Compound, Symmetry, Case, Functional, Remark, Result, measured
NbSiO4, #141, -, r²SCAN, -, rms displacement along one axis at 0 K (Nb) 0.029 Å; rms displacement along one axis at 0 K (Si) 0.038 Å; rms displacement along one axis at 0 K (O) 0.054 Å, -
CaPt3O6, #65, p-type transport, r²SCAN + spin-orbit coupling, "The undoped crystal's own electrons and holes change the coefficient by 10 μV/K or more up to 10¹⁸ per cm³ at 300 K, up to 10²⁰ at 600 K and up to 10²⁰ at 900 K, and the second set's often at heavier doping and lower temperature too. Those values hang on the gap, and on giving electrons and holes the same relaxation time. r2SCAN usually makes a gap too narrow. HSE06 gives these bands a gap of 1.02 eV", Seebeck coefficient at 900 K (doping 1e+18 per cm³) 150 μV/K; Seebeck coefficient at 900 K (doping 1e+19 per cm³) 156 μV/K; Seebeck coefficient at 900 K (doping 1e+20 per cm³) 193 μV/K; Seebeck coefficient at 900 K (doping 1e+21 per cm³) 123 μV/K, -
LaPS, #62, -, r²SCAN + spin-orbit coupling, "The undoped crystal's own electrons and holes change the coefficient by 10 μV/K or more up to 10¹⁹ per cm³ at 600 K and up to 10²⁰ at 900 K, and the second set's often at heavier doping and lower temperature too. Those values, of which some even have their sign reversed, hang on the gap, and on giving electrons and holes the same relaxation time. r2SCAN usually makes a gap too narrow. HSE06 gives these bands a gap of 0.73 eV", undoped carriers of each sign (300 K) 2.7e+15 per cm³; undoped carriers of each sign (600 K) 7.8e+17 per cm³; undoped carriers of each sign (900 K) 6.6e+18 per cm³, -
Sr3Co(CN)3, #176, -, HSE06 + spin-orbit coupling, -, "undoped Seebeck coefficient (a, 900 K) -678 μV/K; undoped Seebeck coefficient (c, 900 K) -571 μV/K", -
Pd3Bi2S2, #199, -, r²SCAN, -, electron phonon coupling lambda 0.38; three lowest branches share of lambda 20 %; superconducting temperature 0.00 K; superconducting temperature anisotropic 0.00 K; Sommerfeld coefficient with phonon enhancement 5.0 mJ/(K² mol of formula units); states of both spins at Fermi level 0.22 per eV per atom, -
zinc-blende GaAs, #216, -, r²SCAN, -, static permittivity 13.6, static permittivity = 12.5 (DC)
SrRuIrO6, #149, absolute temperature 600 K, r²SCAN, -, median speed (heat carriers along the worst direction) 1.6 km/s; median lifetime (heat carriers along the worst direction) 6.6 ps, -
NaBa3IrO6, #167, -, r²SCAN, -, nearest neighbours (Ir–O) 2.00 Å; nearest neighbours (Na–O) 2.41 Å; nearest neighbours (Ba–O) 2.70 Å, -
Ba2Cu(AsO4)2, #12, -, r²SCAN, -, rms displacement along one axis at 0 K (Ba) 0.039 Å; rms displacement along one axis at 0 K (Cu) 0.042 Å; rms displacement along one axis at 0 K (As) 0.038 Å; rms displacement along one axis at 0 K (O) 0.064 Å, -
Y4C3, I-43d, -, r²SCAN, -, calculated least direct gap 0.80 eV, -
CaZnNiF6, #102, -, r²SCAN+U and HSE06, -, electronic permittivity 2.21; ionic permittivity 4.29; refractive index 1.49; birefringence 0.030; reflectance below the gap 0.038; electronic polarisability 7.86 Å³ per formula unit, -
BaGaF5, P212121, -, r²SCAN, -, strongest Raman line 558 cm-1; strongest Raman line percent of area 29; strongest Raman line efficiency 17 ×10⁻⁹ per cm per sr; total Raman efficiency 59 ×10⁻⁹ per cm per sr; mean electronic permittivity 2.33, -
K3CoF6, #12, -, r²SCAN+U, has imaginary modes, most imaginary phonon frequency -54 cm-1; highest phonon frequency 550 cm-1; highest longitudinal phonon frequency at gamma 550 cm-1, -
Si2(CN2)N2, Aea2, -, r²SCAN, -, nearest neighbours (C–N) 1.20 Å; nearest neighbours (Si–N) 1.69 Å, -
Ba3BP3O12, #73, -, r²SCAN, -, electronic permittivity 2.68; ionic permittivity 6.79; refractive index 1.64; birefringence 0.031; reflectance below the gap 0.058; electronic polarisability 24.3 Å³ per formula unit, -
CrPS4, #2, absolute temperature 600 K, r²SCAN+rVV10, -, median free path (heat carriers) 17 nm; median speed (heat carriers) 2.9 km/s; median lifetime (heat carriers) 5.4 ps, -